First-principles data

Q: What does scalar-relativistic LDA give for an isolated pair of neutral Li and Hf atoms (lowest electronic state found, relative to the separate atoms) (remark: not checked against measurements)?
A: The interaction energy (0.4 Å apart) is 677.4 eV, the interaction energy (0.45 Å apart) is 485.3 eV, the interaction energy (0.5 Å apart) is 354.1 eV and the interaction energy (0.6 Å apart) is 199.1 eV.

Task: estimate the scalar-relativistic CCSD(T) result for a free pair of neutral zinc and arsenic atoms (lowest-energy state found, with respect to the isolated atoms) (remark: not checked against measurements).
Answer: interaction energy (0.25 Å apart) 10100.9 eV, interaction energy (0.6 Å apart) 869.1 eV, interaction energy (0.7 Å apart) 508.1 eV, interaction energy (0.8 Å apart) 297.0 eV, interaction energy (0.9 Å apart) 170.9 eV and interaction energy (1 Å apart) 102.2 eV

Q: What does scalar-relativistic LDA give for a free pair of neutral tin and thallium atoms (lowest-energy state found, with respect to the isolated atoms) (remark: not checked against measurements)?
A: The interaction energy (0.9 Å apart) is 537.4 eV, the interaction energy (1 Å apart) is 342.0 eV and the interaction energy (1.1 Å apart) is 219.7 eV.

Q: What does scalar-relativistic CCSD(T) give for a free pair of neutral titanium and lead atoms (lowest-energy state found, with respect to the isolated atoms) (remark: not checked against measurements; lacks spin-orbit coupling, which matters here)?
A: The interaction energy (1.8 Å apart) is 7.279 eV, the interaction energy (2 Å apart) is 2.265 eV and the interaction energy (2.2 Å apart) is 0.514 eV.

Task: estimate the scalar-relativistic MP2 result for a free pair of neutral fluorine and chlorine atoms (lowest-energy state found, with respect to the isolated atoms) (remark: not checked against measurements).
Answer: interaction energy (0.8 Å apart) 73.20 eV, interaction energy (0.9 Å apart) 39.48 eV, interaction energy (1 Å apart) 20.50 eV, interaction energy (1.1 Å apart) 9.703 eV, interaction energy (1.2 Å apart) 3.558 eV and interaction energy (1.3 Å apart) 0.125 eV

Task: estimate the scalar-relativistic CCSD(T) result for a free pair of neutral copper and rhodium atoms (lowest-energy state found, with respect to the isolated atoms) (remark: not checked against measurements).
Answer: interaction energy (0.3 Å apart) 8269.7 eV, interaction energy (0.35 Å apart) 5555.1 eV, interaction energy (0.4 Å apart) 3846.4 eV, interaction energy (0.45 Å apart) 2757.3 eV, interaction energy (0.6 Å apart) 1053.1 eV and interaction energy (0.7 Å apart) 576.4 eV

Q: What does scalar-relativistic ωB97M-V give for a free pair of neutral oxygen and germanium atoms (lowest-energy state found, with respect to the isolated atoms) (remark: not checked against measurements)?
A: The interaction energy (0.45 Å apart) is 701.0 eV, the interaction energy (0.5 Å apart) is 509.5 eV, the interaction energy (0.6 Å apart) is 285.7 eV, the interaction energy (0.7 Å apart) is 170.1 eV, the interaction energy (0.8 Å apart) is 103.0 eV and the interaction energy (0.9 Å apart) is 58.95 eV.

Q: What does scalar-relativistic MP2 give for a free pair of neutral phosphorus and platinum atoms (lowest-energy state found, with respect to the isolated atoms) (remark: not checked against measurements; lacks spin-orbit coupling, which matters here)?
A: The interaction energy (1 Å apart) is 124.0 eV, the interaction energy (1.1 Å apart) is 75.34 eV, the interaction energy (1.2 Å apart) is 44.93 eV, the interaction energy (1.3 Å apart) is 25.77 eV, the interaction energy (1.4 Å apart) is 13.63 eV and the interaction energy (1.5 Å apart) is 5.920 eV.

Task: estimate the scalar-relativistic MP2 result for a free pair of neutral carbon and calcium atoms (lowest-energy state found, with respect to the isolated atoms) (remark: not checked against measurements).
Answer: interaction energy (0.1 Å apart) 8948.5 eV, interaction energy (0.125 Å apart) 6295.8 eV, interaction energy (0.15 Å apart) 4660.9 eV, interaction energy (0.2 Å apart) 2784.0 eV, interaction energy (0.25 Å apart) 1767.4 eV and interaction energy (0.3 Å apart) 1173.1 eV

Task: estimate the scalar-relativistic ωB97M-V result for an isolated pair of neutral Ca and La atoms (lowest electronic state found, relative to the separate atoms) (remark: not checked against measurements).
Answer: interaction energy (2 Å apart) 4.813 eV, interaction energy (2.2 Å apart) 2.248 eV, interaction energy (2.4 Å apart) 1.145 eV, interaction energy (2.6 Å apart) 0.537 eV and interaction energy (2.8 Å apart) 0.158 eV

Task: estimate the scalar-relativistic ωB97M-V result for a free pair of neutral silicon and yttrium atoms (lowest-energy state found, with respect to the isolated atoms) (remark: not checked against measurements).
Answer: interaction energy (0.5 Å apart) 1102.8 eV, interaction energy (0.6 Å apart) 618.7 eV, interaction energy (0.7 Å apart) 377.5 eV, interaction energy (0.8 Å apart) 247.6 eV, interaction energy (0.9 Å apart) 168.1 eV and interaction energy (1 Å apart) 113.3 eV

Q: What does scalar-relativistic r2SCAN give for a free pair of neutral barium and lutetium atoms (lowest-energy state found, with respect to the isolated atoms) (remark: not checked against measurements)?
A: The interaction energy (0.9 Å apart) is 466.4 eV, the interaction energy (1 Å apart) is 299.1 eV, the interaction energy (1.1 Å apart) is 195.5 eV, the interaction energy (1.2 Å apart) is 130.4 eV, the interaction energy (1.3 Å apart) is 87.99 eV and the interaction energy (1.4 Å apart) is 59.66 eV.

Q: What does scalar-relativistic CCSD(T) give for a free pair of neutral argon and indium atoms (lowest-energy state found, with respect to the isolated atoms) (remark: not checked against measurements)?
A: The interaction energy (1.3 Å apart) is 46.77 eV, the interaction energy (1.4 Å apart) is 32.59 eV, the interaction energy (1.5 Å apart) is 22.69 eV, the interaction energy (1.6 Å apart) is 15.83 eV, the interaction energy (1.8 Å apart) is 7.806 eV and the interaction energy (2 Å apart) is 3.938 eV.

Task: estimate the scalar-relativistic PBE0 result for a free pair of neutral sodium and hafnium atoms (lowest-energy state found, with respect to the isolated atoms) (remark: not checked against measurements).
Answer: interaction energy (0.25 Å apart) 7563.3 eV, interaction energy (0.3 Å apart) 4843.4 eV, interaction energy (0.35 Å apart) 3205.8 eV, interaction energy (0.4 Å apart) 2211.2 eV, interaction energy (0.45 Å apart) 1576.2 eV and interaction energy (0.5 Å apart) 1146.5 eV

Task: estimate the scalar-relativistic Hartree-Fock result for an isolated pair of neutral Mg and Pd atoms (lowest electronic state found, relative to the separate atoms) (remark: not checked against measurements).
Answer: interaction energy (1.1 Å apart) 60.32 eV, interaction energy (1.2 Å apart) 38.47 eV, interaction energy (1.3 Å apart) 24.48 eV, interaction energy (1.4 Å apart) 15.49 eV, interaction energy (1.5 Å apart) 9.758 eV and interaction energy (1.6 Å apart) 6.066 eV

Q: What does scalar-relativistic r2SCAN give for a free pair of neutral magnesium and arsenic atoms (lowest-energy state found, with respect to the isolated atoms) (remark: not checked against measurements)?
A: The interaction energy (0.2 Å apart) is 7590.8 eV, the interaction energy (0.25 Å apart) is 4782.2 eV, the interaction energy (0.3 Å apart) is 3131.3 eV, the interaction energy (0.35 Å apart) is 2122.3 eV, the interaction energy (0.4 Å apart) is 1484.6 eV and the interaction energy (0.45 Å apart) is 1072.8 eV.